crystal; space group; system; method; theoretical band gap [eV]
ZnCo₂W; P4/mmm; ε_biax = -2.4% in the (001) plane; rMS-RPBEl; 0.00